## isolated B adatom on Al(111)
r2SCAN+rVV10 results
distance to the closest Al atom at the transition state for the easiest surface hop: 2.06 Å
Δz from the clean surface's topmost atom, at the saddle point of the hop with the lowest activation energy: 1.14 Å
absolute Hirshfeld spin moment of the adatom at the saddle point of the easiest hop: 0.00 μB